Calculations on the initial uptake of (2,4-dimethylpentadienyl)(ethylcyclopentadienyl)ruthenium with no inhibitor on Cu2O(100) with 5.6 bridging OH per nm² (a model of copper's native oxide) versus amorphous SiO2 with 4.1 OH per nm² (precursor at 10 Pa) with transition-state theory on optB88-vdW//r2SCAN+rVV10 (no better than guessing on published processes) (remark: r2SCAN+rVV10 missed its lab check on sticking probabilities; first steps on ideal surfaces, not a film's selectivity; one patch of a glass that a learned potential made; the slab has a lower form; this approach missed its lab check on selectivity; uptake on SiO2 is rough; uptake on oxidised Cu may be too low) yield a log₁₀(r(oxidised Cu)/r(SiO2)), T = 250 °C of -2.4 and a log₁₀(r(oxidised Cu)/r(SiO2)), T = 350 °C of -3.1.